DFT results

formula; symmetry; theory; result
Nb5Al2C3; R-3m; r2SCAN; "elastic stiffness C11 373 GPa; elastic stiffness C12 106 GPa; elastic stiffness C13 128 GPa; elastic stiffness C33 337 GPa; elastic stiffness C44 153 GPa; elastic stiffness C14 -7.5 GPa"
Ba2MnTeO6; Fm-3m; r2SCAN+U; "elastic stiffness C11 199 GPa; elastic stiffness C12 92.9 GPa; elastic stiffness C44 83.4 GPa"
Ca2N2S; C2/c, monoclinic; r2SCAN; "elastic stiffness C11 103 GPa; elastic stiffness C12 45.1 GPa; elastic stiffness C13 53.3 GPa; elastic stiffness C22 101 GPa; elastic stiffness C23 41.3 GPa; elastic stiffness C33 93.5 GPa"
La3MgIn12; P4/mmm, tetragonal; r2SCAN; "elastic stiffness C11 79.5 GPa; elastic stiffness C12 42.0 GPa; elastic stiffness C13 38.5 GPa; elastic stiffness C33 72.0 GPa; elastic stiffness C44 35.0 GPa; elastic stiffness C66 28.7 GPa"
Sc6WBi2; P-62m; r2SCAN; "elastic stiffness C11 127 GPa; elastic stiffness C12 46.6 GPa; elastic stiffness C13 44.9 GPa; elastic stiffness C33 108 GPa; elastic stiffness C44 53.9 GPa"
ZrCu7Al5; Imm2, orthorhombic; r2SCAN; "elastic stiffness C44 68.9 GPa; elastic stiffness C55 85.0 GPa; elastic stiffness C66 82.1 GPa"
InU3O10; P-1, triclinic; r2SCAN+U; "elastic stiffness C44 66.2 GPa; elastic stiffness C55 77.1 GPa; elastic stiffness C66 94.4 GPa; elastic stiffness C14 -21.2 GPa; elastic stiffness C15 -8.9 GPa; elastic stiffness C16 0.0 GPa"
Ca5LaGa6; Cmmm, orthorhombic; r2SCAN; "elastic stiffness C44 42.9 GPa; elastic stiffness C55 43.8 GPa; elastic stiffness C66 14.4 GPa"
Fe2Pd5Pt5; C2/m; r2SCAN; elastic stiffness C46 -0.5 GPa
SrCa3; C2/m, monoclinic; r2SCAN; "elastic stiffness C44 11.3 GPa; elastic stiffness C55 9.1 GPa; elastic stiffness C66 5.2 GPa; elastic stiffness C15 2.1 GPa; elastic stiffness C25 4.1 GPa; elastic stiffness C35 -6.0 GPa"
Al5As3Se3; Pmm2, orthorhombic; r2SCAN; "elastic stiffness C44 33.6 GPa; elastic stiffness C55 42.6 GPa; elastic stiffness C66 15.1 GPa"
Pt2O2F3; C2/c; r2SCAN; "elastic stiffness C44 79.4 GPa; elastic stiffness C55 24.1 GPa; elastic stiffness C66 39.3 GPa; elastic stiffness C15 12.9 GPa; elastic stiffness C25 2.6 GPa; elastic stiffness C35 -2.5 GPa"
Yb7Ni4Sn13; P4/m, tetragonal; r2SCAN; "elastic stiffness C11 120 GPa; elastic stiffness C12 50.3 GPa; elastic stiffness C13 37.1 GPa; elastic stiffness C33 125 GPa; elastic stiffness C44 31.5 GPa; elastic stiffness C66 31.9 GPa"
Zr2Pt2SnGe; Pm, monoclinic; r2SCAN; elastic stiffness C46 10.6 GPa
Mg2RhGeSi; C2/m, monoclinic; r2SCAN; "elastic stiffness C11 170 GPa; elastic stiffness C12 62.3 GPa; elastic stiffness C13 67.0 GPa; elastic stiffness C22 167 GPa; elastic stiffness C23 61.3 GPa; elastic stiffness C33 151 GPa"
La2Ir2Ga3; C2/m, monoclinic; r2SCAN; "elastic stiffness C44 66.3 GPa; elastic stiffness C55 48.0 GPa; elastic stiffness C66 19.6 GPa; elastic stiffness C15 4.3 GPa; elastic stiffness C25 -5.8 GPa; elastic stiffness C35 21.4 GPa"
Sc2Pt2In; P4/mbm; r2SCAN; "elastic stiffness C11 188 GPa; elastic stiffness C12 106 GPa; elastic stiffness C13 99.3 GPa; elastic stiffness C33 155 GPa; elastic stiffness C44 48.2 GPa; elastic stiffness C66 50.8 GPa"
Y2TeO6; P212121; r2SCAN; "elastic stiffness C11 245 GPa; elastic stiffness C12 102 GPa; elastic stiffness C13 106 GPa; elastic stiffness C22 230 GPa; elastic stiffness C23 85.7 GPa; elastic stiffness C33 220 GPa"
Y4IrAu3; P4/mmm, tetragonal; r2SCAN; "elastic stiffness C11 142 GPa; elastic stiffness C12 87.2 GPa; elastic stiffness C13 82.2 GPa; elastic stiffness C33 140 GPa; elastic stiffness C44 37.8 GPa; elastic stiffness C66 37.1 GPa"
HfCrB4; Cmmm, orthorhombic; r2SCAN; "elastic stiffness C44 224 GPa; elastic stiffness C55 220 GPa; elastic stiffness C66 225 GPa"
NaY(SeO3)2; Pna2_1, orthorhombic; r2SCAN; "elastic stiffness C11 61.0 GPa; elastic stiffness C12 32.8 GPa; elastic stiffness C13 29.3 GPa; elastic stiffness C22 49.7 GPa; elastic stiffness C23 14.6 GPa; elastic stiffness C33 104 GPa"
CaY2Co; C2/m, monoclinic; r2SCAN; "elastic stiffness C44 16.2 GPa; elastic stiffness C55 18.0 GPa; elastic stiffness C66 17.7 GPa; elastic stiffness C15 7.4 GPa; elastic stiffness C25 0.7 GPa; elastic stiffness C35 1.2 GPa"
Mg2ZnSeS2; Cmc2_1, orthorhombic; r2SCAN; "elastic stiffness C44 21.2 GPa; elastic stiffness C55 19.6 GPa; elastic stiffness C66 21.8 GPa"
MnC12N4H8Se2Cl2; P-1, triclinic; r2SCAN+rVV10; "elastic stiffness C45 0.9 GPa; elastic stiffness C46 -1.2 GPa; elastic stiffness C56 -0.3 GPa"